Simulation summary

formula; space group; method; ΔHf [eV per atom]
cubic LiNi3O4; Pm-3m; DFT (r2SCAN); -1.29
rhombohedral Cl6Na2V; R-3; r2SCAN+rVV10; -1.75
triclinic LaLiMo6S2Se6; P1; r2SCAN+rVV10; -0.99
hexagonal C12Ca3Pd2; P6/mmm; DFT (r2SCAN); -0.18